Simulation summary

FeAs$_2$O (Pmc2$_1$, orthorhombic), -2.4% axial strain in the [100] direction by r2SCAN+D3(BJ) => largest normal-mode wavenumber at the simulation cell's Brillouin-zone center 571.6 1/cm, largest atomic spin magnetic moment 3.163 μ_B, elastic strain energy 4.323 meV/atom, σ$_{uniaxial}$ (tensile > 0) -3.054 GPa
Y$_4$AsTe$_3$ (Cmmm, orthorhombic) by PBEsol => θ$_D$ from elastic constants 265.2 K
Sr2Pt2Sn (Immm) by r2SCAN => heat of formation -0.93 eV atom⁻¹
InZnRhO$_4$ (Imma, orthorhombic) by r2SCAN+rVV10 => effective mass of electrons 0.51 mₑ
Ti$_2$Mo$_2$Se$_5$Te$_3$ (P3m1, trigonal), +2% biaxial strain parallel to (0001) by vdW-DF-cx => DOS within ~0.4 eV of E$_F$ 0.383 states/eV per atom, elastic strain energy 7.108 meV/atom, direction-averaged in-plane stress σ$_{ip}$ (positive for tension) 2.666 GPa
Cd7ZnSe8 (P3m1) by PET-MAD-S 1.6 (machine-learned potential) => modulus of rigidity (Hill average) 16.95 GPa, E$_{Hill}$ 45.61 GPa, C$_{11}$ 72.16 GPa, C$_{12}$ 38.19 GPa, C$_{13}$ 34.93 GPa, C$_{33}$ 83.24 GPa
Ge2C3 (C2/m) by HSE06 => density ρ 5.622 g cm⁻³, average nearest-neighbor distance 1.761 Å, lattice parameter along the a axis 15.75 Å, b lattice parameter 3.113 Å, c lattice constant 4.549 Å, lattice angle β of the conventional cell 106.2 deg
SrCa$_2$S$_3$ (P-3m1, trigonal) by LDA => hole conductivity effective mass (directional harmonic mean) 0.466 mₑ
Ag$_2$HgGeS$_2$Te$_2$ (C2, monoclinic), -3% axial strain in the [010] direction by LDA => elastic strain energy 1.743 meV/atom, σ$_{uniaxial}$ (tensile > 0) -0.692 GPa
TaNiCuAl (F-43m, cubic) by PBEsol => heat of formation -0.28 eV atom⁻¹
Sn$_3$GeTe$_4$ (Pm-3m, cubic) by r2SCAN => largest normal-mode wavenumber at the simulation cell's Brillouin-zone center 84.84 1/cm
Mg$_3$ZnSn$_2$O$_8$ (R-3m, rhombohedral) by r2SCAN+D3(BJ) (remark: doubtful: it includes the strain energy of another functional's geometry) => heat of formation -2.31 eV atom⁻¹
Ti$_3$Nb$_3$Si$_4$ (Amm2, orthorhombic) by r2SCAN => density ρ 5.732 g cm⁻³, average nearest-neighbor distance 2.509 Å, lattice parameter along the a axis 3.448 Å, b lattice parameter 9.460 Å, c lattice constant 9.496 Å, avg. 1NN shell distance (Nb site) 2.649 Å
ZrSe2 (P63mc), on the lattice of TiSe2 by rVV10 (remark: without LO-TO splitting) => highest-frequency Γ mode without LO–TO splitting 277 1/cm
LiRh2Si (Fm-3m) by SCAN => computed E$_{gap}$ 0.00 eV
LaRu$_2$Si$_2$N (I4/mmm, tetragonal) by SevenNet-l3i5 (machine-learned potential) => heat of formation -0.82 eV atom⁻¹